First-principles data

Within r²SCAN+rVV10, vanadia (V2O5) in P1, No. 1 is found to have a C45 of 4.4 GPa, a C46 of 0.7 GPa and a C56 of -5.9 GPa.
La4FeRu3As4O4 in P-4m2, No. 115 was studied in DFT (r2SCAN), where its EFG V_zz (Fe) equals 1.54 ×10²¹ V/m² and its η of the EFG at Fe equals 0.00.
Ag2SnTeS2 in Cmc21, No. 36 was studied in r²SCAN+rVV10, where its C44 equals 10.0 GPa, its C55 equals 9.8 GPa and its C66 equals 9.7 GPa.
Li2SrNpCl8 in P2/m, No. 10 was studied in r²SCAN+U, where its on-site magnetic moment m_Np equals 2.86 μ_B.
Ag4Au3Zn4 in Imm2, No. 44 was studied in DFT (r2SCAN), where its plasma frequency equals 7.14 eV, its square root of the mean-square Fermi velocity equals 11.3 ×10⁵ m/s, its ρλ equals 11.5 ×10⁻¹⁶ Ω m², its minimum unscreened plasma frequency equals 6.26 eV, its maximum plasma energy ħω_p equals 8.12 eV and its electrical resistivity times electron mean free path (ρ·λ) for transport along the best axis equals 9.55 ×10⁻¹⁶ Ω m².
CuAuIn2Se4 in I-42m, No. 121 was studied in r²SCAN+rVV10, where its N_3d(E_F) of Cu in states/(eV·Cu atom) equals 0.015, its N_5d(E_F) of Au in states/(eV·Au atom) equals 0.008, its N_5s(E_F) of In in states/(eV·In atom) equals 0.00, its N_5p(E_F) of In in states/(eV·In atom) equals 0.00 and its N_4p(E_F) of Se in states/(eV·Se atom) equals 0.008.
Within DFT (r2SCAN), VAuGa in P4/nmm, No. 129 is found to have a N(E_F) of 0.58 per eV per atom.
Within DFT (r2SCAN), Ta4SiC2As in P-6m2, No. 187 is found to have a plasma frequency of 4.26 eV, a square root of the mean-square Fermi velocity of 6.48 ×10⁵ m/s, a ρλ of 18.5 ×10⁻¹⁶ Ω m², a minimum unscreened plasma frequency of 4.09 eV, a maximum plasma energy ħω_p of 4.58 eV and an electrical resistivity times electron mean free path (ρ·λ) for transport along the best axis of 15.6 ×10⁻¹⁶ Ω m².